PET-OMat-S (machine-learned potential) predicts that Co₄ZnGaN₂ (space group P6̄m2) has an incompressibility of 186 GPa.